Simulation summary

According to r2SCAN+rVV10, C₂H₄LiO₅P (P2₁/c, #14) has a H 1s PDOS per atom integrated over occupied states of 0.5, a mean energy of the filled hydrogen 1s states measured from the valence band edge of -5.47 eV, a C 2p PDOS per atom integrated over occupied states of 2.5, a mean energy of the filled carbon 2p states measured from the valence band edge of -4.39 eV, a P 3p PDOS per atom integrated over occupied states of 1.3 and a mean energy of the filled phosphorus 3p states measured from the valence band edge of -4.92 eV.
At the r2SCAN level, Zr5CAs3 (P63/mcm) shows a reflectance at 450 nm of 50 %, a reflectance at 550 nm of 52 %, a reflectance at 633 nm of 55 % and a reflectance at 650 nm of 56 %.
According to r2SCAN, Mg2Rh (Cmcm) has a formation energy of -0.40 eV/atom.
According to r2SCAN, ordered RuGe₀.₂Si₀.₈ (P4/mmm, #123) has an optical dielectric constant (real part, 633 nm) of 6.3 and an imaginary part of the dielectric function at 633 nm of 12.
According to r2SCAN, NiZn₄ (I4/m, #87) has a Ni 3d partial density of states at the Fermi level per eV per Ni atom of 0.32 and a Zn 3d partial density of states at the Fermi level per eV per Zn atom of 0.005.
According to r2SCAN, AgBaCuF₆ (P312, #149) has a magnetic moment of 0.22 μB per atom.
According to r2SCAN, Ag₂AlAu₈ (C2/m, #12) has an elastic constant C44 of 32.6 GPa, an elastic constant C55 of 14.5 GPa, an elastic constant C66 of 34.4 GPa, an elastic constant C15 of -5.7 GPa, an elastic constant C25 of -2.6 GPa and an elastic constant C35 of 10.7 GPa.
According to r2SCAN, Fe₂Ge₃Mn (Cmmm, #65) has a mean atoms-in-molecules (AIM) charge on Mn of 0.37 e, a mean atoms-in-molecules (AIM) charge on Fe of 0.10 e and a mean atoms-in-molecules (AIM) charge on Ge of -0.19 e.
According to HSE06, BiEuNa₃P₂Sr₂ (Amm2, #38) has a calculated band-gap energy of 1.03 eV.
At the r2SCAN+rVV10 level, Se₅Sr₄Y (I4/m, #87) (remark: metallic, and in good metals electrons carry most of the heat) shows a Pugh ratio (K/G) of 1.55, a longitudinal sound velocity of 4.53 km s⁻¹, a sound velocity v_T (shear mode) of 2.67 km s⁻¹, a mean acoustic wave velocity of 2.96 km s⁻¹, a Θ_D of 288 K and a minimal lattice thermal conductivity (k_min) of 0.59 W m-1 K-1.
According to r2SCAN, BiPdY₄ (P2₁/m, #11) has a (ρλ)_max (worst transport axis) of 44.4 ×10⁻¹⁶ Ω m² and a spin polarization of the current of 13 %.
According to r2SCAN, Cr4InAlC2 (P-6m2) has a magnitude of the Al quadrupole coupling constant of 15.5 MHz, a highest nuclear quadrupole resonance frequency of aluminum of 4.66 MHz, a V_zz(C) of 0.15 ×10²¹ V/m² and an electric field gradient asymmetry η at the carbon nucleus of 0.00.